Calculated properties

Within PBE+D3(BJ), ordered NbW0.5Mo0.5S4 (P3m1) (remark: doubtful) is found to have a density of states N(E) averaged over approximately E_F ± 0.4 eV of 0.349 states/eV per atom.

A neutral Nb vacancy in ZrNbCN (P4/mmm) (32-atom cell) was studied in r²SCAN+rVV10, where its density of states N(E) averaged over approximately E_F ± 0.4 eV equals 0.334 states/eV per atom.

L12 Co3Pd was studied in DFT-PBEsol, where its density of states N(E) averaged over approximately E_F ± 0.4 eV equals 1.082 states/eV per atom, its spin polarization around the Fermi energy equals -69.37 %, its Voigt–Reuss–Hill shear modulus equals 107.8 GPa, its VRH-averaged elastic modulus E equals 278.4 GPa, its largest normal-mode wavenumber at the simulation cell's Brillouin-zone center equals 243.1 cm⁻¹ and its largest atomic spin magnetic moment equals 1.723 Bohr magnetons.

CGe5Si5Sn (Pm) was studied in DFT-PBEsol, where its density of states N(E) averaged over approximately E_F ± 0.4 eV equals 0.127 states/eV per atom.

Within revPBE, titanium monosilicide (Cmmm) is found to have a density of states N(E) averaged over approximately E_F ± 0.4 eV of 0.606 states/eV per atom.

Within DFT-PBEsol, ScZrCo2In (Cmmm) is found to have a density of states N(E) averaged over approximately E_F ± 0.4 eV of 0.999 states/eV per atom.

MoS2Te2V (P-6m2) was studied in DFT (r2SCAN), where its density of states N(E) averaged over approximately E_F ± 0.4 eV equals 0.358 states/eV per atom, its spin polarization around the Fermi energy equals -40.44 % and its largest atomic spin magnetic moment equals 0.908 Bohr magnetons.

Si8GeC5Sn2 (Cm) was studied in GFN1-xTB (tight binding), where its density of states N(E) averaged over approximately E_F ± 0.4 eV equals 0.125 states/eV per atom and its enthalpy of mixing ΔH_mix from the P3m1 end members Si4Ge3Sn and Si4C3Sn equals 76.69 meV per atom.

CGeSi2 (P3m1) was studied in rSCAN, where its density of states N(E) averaged over approximately E_F ± 0.4 eV equals 0.195 states/eV per atom.

Cu2Mn2AsSb (P4mm) was studied in DFT-PBEsol (remark: not the ground state), where its density of states N(E) averaged over approximately E_F ± 0.4 eV equals 0.616 states/eV per atom, its spin polarization around the Fermi energy equals -35.17 % and its largest atomic spin magnetic moment equals 3.530 Bohr magnetons.

Ta2WMoP4 (Amm2) was studied in r²SCAN+D3(BJ), where its density of states N(E) averaged over approximately E_F ± 0.4 eV equals 0.326 states/eV per atom.

ordered NbS1.5Se0.5 (P3m1) was studied in DFT (LDA) (remark: doubtful), where its density of states N(E) averaged over approximately E_F ± 0.4 eV equals 0.689 states/eV per atom.